First-principles data

We ran MACE-MPA-0 (machine-learned potential) on germanium-IV (110) (7.4 Å film, hydrogen-capped) and found that its γ (relative to bulk and molecular H₂) is 0.232 J/m2.